[r²SCAN+rVV10] TiN(100) surface without adsorbates, reaction SiH2Cl2 → SiH2Cl* + Cl* (dissociative adsorption), 1.16 nm² supercell (remark: its electronic state is in doubt): ZPE contribution to the surface reaction barrier Ea, referenced to the adsorbed reactant = -0.02 eV, zero-point vibrational energy (ZPVE) correction to the TS energy, relative to the separated reactants = 0.03 eV, zero-point vibrational energy (ZPVE) correction to the reaction energy of the product relative to the separated reactants = 0.03 eV
[LAK on r²SCAN geometries] amorphous In-Ga-Zn oxide (In:Ga:Zn = 3:2:1), Zn atom (bonded to 5 O; 3.69 Å from the defect) at interstitial H (charge -1; as a hydroxyl; nearest metals In at 2.4 Å, Zn at 2.4 Å, In at 2.5 Å, Ga at 2.6 Å and In at 3.1 Å) (remark: such values missed their lab check; a learned potential made the glass; metals trap two of the electrons, and in HSE06 such forms are almost never as stable as charge +1): ⁶⁷Zn NMR quadrupolar coupling parameter C_Q = 24.4 MHz
[DD-r²SCAN] alpha-alumina in R-3c, osmium-on-aluminum substitution, minimum-energy configuration at every charge state (remark: the supercell may bias an open shell's anisotropy; not checked against measurements): change in formation energy per unit tensile biaxial strain in the (001) plane for charge state +1 with the Fermi level at the valence band maximum = -112 meV/%, rate of change of the formation energy with uniaxial-stress tensile strain along [100], q = +1, Fermi energy at the valence band edge, lowest value over orientations = -49 meV/%, max. dE_f/dε over orientations (uniaxial stress ∥ [100], tensile ε > 0, q = +1, EF = E_VBM) = -22 meV/%
[HSE06 ΔSCF on r²SCAN geometries] monoclinic zirconia, scandium-on-zirconium substitution next to a hafnium-on-zirconium substitution, charge -1, atom: O with 2 Zr at 2.13 to 2.24 Å, 1 Hf at 2.20 Å and 1 Sc at 2.21 Å, 2.2 Å from the defect (remark: such values missed their lab check): O 1s binding energy shift with respect to the corresponding site in the pristine bulk = -0.41 eV, O 1s BE shift referenced to the mean over O sites in the pristine host = -0.16 eV
[r²SCAN ΔSCF on r²SCAN+rVV10 geometries] bare Cu2O(111), C atom (bonded to O and 2 C, and to O of the surface) of intact adsorbed hexafluoroacetylacetone (enol), coverage 0.81 per nm² (remark: not checked against measurements; another termination may be more stable; the surface is metastable, as it has a lower form; includes a rearrangement of the slab; at best metastable, as a reacted form is lower; less sure, as electrons probably drifted into a level that the hole pulls down): change in carbon 1s binding energy from that of carbon bonded to O and 2 C in gaseous hexafluoroacetylacetone at heavy-atom distances of 1.23, 1.43 and 1.54 Å = -1.10 eV, final-state (screening) part of the C 1s shift (relative to C bonded to O and 2 C in gaseous Hhfac, 1.23, 1.43 and 1.54 Å from its heavy neighbours) = -1.83 eV
[DFT (r2SCAN)] (Al, W)-codoped t-HfO2 (P42/nmc) with dopants on 12.5% and 6.25% of cation sites, respectively, fully relaxed Hf26Al4W2O64 supercell, one special quasi-random structure (remark: not checked against measurements; the tetragonal cell is distorted, and is tetragonal only on average): mean electronic dielectric constant = 4.63
[r²SCAN+rVV10] bare anatase TiO2(101), gain peak (mostly the Mo-O stretch of O bonded to Mo) in the infrared difference spectrum (after less before, reacting groups only, field normal to the surface, 20 cm-1 line width) of the step MoO2Cl* → MoO2* + Cl* (earlier: MoO2Cl2 dissociates at its bond to Cl), 1.2 nm² cell (remark: such values missed their lab check in r2SCAN+rVV10; the product may have lower forms): vibrational frequency in the harmonic approximation = 1032 cm-1
[LAK on r²SCAN geometries] amorphous oxide of Ga and Zn in the atomic ratio 1:1, O atom (bonded to 1 Ga and 2 Zn; 3.54 Å from the defect) at interstitial H (charge -1; as a hydroxyl; nearest metals Ga at 2.4 Å, Ga at 2.6 Å, Zn at 2.7 Å, Ga at 2.8 Å and Ga at 2.8 Å) (remark: such values missed their lab check; a learned potential made the glass; metals trap two of the electrons): NQCC C_Q for ¹⁷O = 4.71 MHz
[DFT (r2SCAN)] grain-boundary diffusion of Mn along the (11-21)[1-100] symmetric tilt boundary of hcp Ru (remark: this method missed its lab check): Em of the Mn–vacancy complex on Ru sites, ∥ [1-100] = 1.39 eV, Em of the Mn–vacancy complex on Ru sites, ∥ [11-2-6] = 1.39 eV
[transition-state theory on HSE06-D3(BJ)//r²SCAN+rVV10] α-cristobalite SiO2(101) with 4.9 single silanols per nm², reaction O-Fe(acac)2* + H2O → O-Fe(OH)(acac)* + Hacac (co-reactant's ligand exchange; following O-H* + Fe(acac)3 → O-Fe(acac)2* + Hacac; the grafted Fe is bonded to one O of the surface), 1.63 nm² cell (remark: r2SCAN+rVV10 missed its lab check on barriers; a higher saddle may lie on the way; a lower path may exist; the products lie above the transition state): log10 of the rate coefficient in s⁻¹ for crossing the barrier out of the adsorbed state at 300 °C = 4.9, log10 of the rate coefficient in s⁻¹ for crossing the barrier out of the adsorbed state at 400 °C = 6.0
[DFT (r2SCAN)] amorphous In-Zn oxide (In:Zn = 5:1), O atom (bonded to 2 In and 1 Zn; 3.17 Å from the defect) at interstitial H (charge -1; as a hydroxyl; nearest metals Zn at 2.5 Å, Zn at 2.7 Å, In at 2.8 Å, In at 2.8 Å and In at 2.9 Å) (remark: not checked against measurements; a learned potential made the glass; it may ionize in a larger cell; metals trap two of the electrons, and in HSE06 such forms are almost never as stable as charge +1; without the cell's charged background, about 0.2 eV higher per unit of positive charge; with the core hole its sign may differ): O 1s BE shift (initial state only) vs. mean O BE of the defect-free film = 0.24 eV, defect-induced initial-state shift in the O 1s binding energy of the same atom = 0.02 eV
[r²SCAN+rVV10] a parallel bilayer of MoSi2N4 in AbBcBbA BcCaCcB stacking, under a vertical pressure of 1 GPa, sites lettered from the bottom, anions in capitals (remark: not checked against measurements): absolute Γ-point VBM position (referenced to the vacuum above) = -5.274 eV, fraction of the VBM probability density in layer 1 from the bottom = 93 %, fraction of the VBM probability density in layer 2 from the bottom = 7 %, E_CBM(K) − E_vac (top side) = -3.551 eV, fraction of the CBM probability density in layer 1 from the bottom = 0.00 %, fraction of the CBM probability density in layer 2 from the bottom = 100 %
[r²SCAN+rVV10] short-circuited Pt(111)/wurtzite Al0.67Sc0.33N(0001)/Pt(111) capacitor, 8 cation planes thick, ordered alloy with zigzag chains of the rarer cation, fcc Pt strained to fit the film, abrupt single-domain model, polarized from bottom to top, with one added N atom in the layer of cation plane 6 from the bottom, one per 55 Å², neutral cell, planes counted from the interface that the polarization points away from (remark: not checked against measurements): cation ⟨q_Bader⟩ in cation layer 1 = 2.23 e, cation ⟨q_Bader⟩ in cation layer 2 = 2.23 e, cation ⟨q_Bader⟩ in cation layer 3 = 2.23 e, cation ⟨q_Bader⟩ in cation layer 4 = 2.23 e, cation ⟨q_Bader⟩ in cation layer 5 = 2.23 e, cation ⟨q_Bader⟩ in cation layer 6 = 2.22 e
[DD-PBE0 on HSE06 geometries] gallium nitride, silicon-on-gallium substitution next to a calcium-on-gallium substitution, charge +1, spin 1/2, about C1 symmetry, nucleus: Ga with 4 N at 1.93 to 1.96 Å, 1.96 Å from the atom with the most spin (remark: the isotropic part lacks core polarization): A_iso(⁶⁹Ga) = -93.5 MHz, b(⁶⁹Ga) (axial hf term, A∥ = a + 2b) = 1.86 MHz
[PBEsol on HSE06 geometries] HZO in Pc, lanthanum-on-zirconium substitution next to an aluminum-on-zirconium substitution, polar orthorhombic phase, Hf and Zr in alternate (001) planes, charge -1, spin 1/2, about C1 symmetry, nucleus: Hf with 7 O at 2.05 to 2.30 Å, 2.14 Å from the atom with the most spin (remark: this charge is never the stable one): local spin population from Voronoi analysis = 0.006 electrons
[DFT (r2SCAN)] InGaZnO4 (R3m) with F on 1% of the O sites (4.9×10²⁰ cm⁻³), crystal with Ga and Zn in separate layers, periodic array of neutral dopants, site beside 1 Ga and 3 Zn, at the undoped r2SCAN lattice, site symmetry 3m, no spin-orbit coupling (remark: not checked against measurements; another form is close in energy, and other methods may prefer it): EF − EC (undoped host with the same number of electrons in jellium) = 0.789 eV